AuAlSe2 (space group P4_2/m) was studied in RS-DDH, where its calculated E_g^dir equals 4.396 eV.